Simulation summary

LaAgCuZn3 (P-6m2), He(i)^{×} center, vs. pure elements, 36 atoms/cell
functional: MACE-MPA-0 (machine-learned potential)
formation energy: 0.39 eV

In6AlSb7 (R3), v(Sb)^{×} center (site 3 of 3), vs. pure elements, 42 atoms/cell
functional: GGA-PBEsol
remark: doubtful
formation energy: 2.53 eV

Ruddlesden-Popper SrGd2Al2O7, v(Sr)^{×} center, vs. pure elements, 48 atoms/cell
functional: r²SCAN
formation energy: 9.41 eV

Ni5Si2 (Cccm), v(Si)^{×} center, silicon-rich, 28 atoms/cell
functional: MACE-MPA-0 (machine-learned potential)
formation energy: 2.89 eV

Zr2O (P312), neutral Zr vacancy (site 1 of 2), 36-atom cell, Zr-rich
functional: r²SCAN+D3(BJ)
formation energy: 2.71 eV

ordered LuTa0.5Nb0.5O4 (P2), v(Lu)^{×} center (site 2 of 2), vs. pure elements, 24 atoms/cell
functional: r²SCAN
formation energy: 15.22 eV

HfSnO4 (Pmmm), v(Sn)^{×} center (site 2 of 2), vs. pure elements, 24 atoms/cell
functional: r²SCAN
remark: doubtful: it includes the strain energy of another functional's geometry
formation energy: 13.56 eV

CoAl11 (P-3m1), Al(Co)^{×} center, cobalt-rich, 48 atoms/cell
functional: r²SCAN
remark: doubtful
formation energy: 0.71 eV

ordered KNa0.5Li0.5Te (P-4m2), Li(Na)^{×} center, vs. pure elements, 48 atoms/cell
functional: PBEsol+D3(BJ)
remark: doubtful: it includes the strain energy of another functional's geometry
formation energy: -0.21 eV

Sr4RuFe3O12 (P4/mmm), neutral Fe vacancy (site 1 of 3), 40-atom cell, from the pure elements
functional: optPBE-vdW
remark: doubtful: it includes the strain energy of another functional's geometry
formation energy: 4.03 eV

TiPdGe (F-43m), neutral Ge vacancy, 48-atom cell, from the pure elements
functional: MACE-MPA-0 (machine-learned potential)
formation energy: 2.65 eV

Ca4ZnAl (P4/mmm), Al(Ca)^{×} center (4-fold site), vs. pure elements, 24 atoms/cell
functional: r²SCAN
formation energy: -0.02 eV

Hf4Zr4CN7 (Cm), v(Zr)^{×} center (site 3 of 4), vs. pure elements, 48 atoms/cell
functional: r²SCAN
formation energy: 2.47 eV

HfWN (P3m1), W(Hf)^{×} center, vs. pure elements, 27 atoms/cell
functional: vdW-DF3-opt1
remark: doubtful: it includes the strain energy of another functional's geometry
formation energy: 2.45 eV

Mg2Au2Ag (P4/mbm), v(Au)^{×} center, vs. pure elements, 30 atoms/cell
functional: vdW-DF2
formation energy: 1.05 eV

SrCuGa6 (P4/mmm), v(Ga)^{×} center (next to 5 Ga), vs. pure elements, 32 atoms/cell
functional: optB88-vdW
remark: doubtful: it includes the strain energy of another functional's geometry
formation energy: 0.52 eV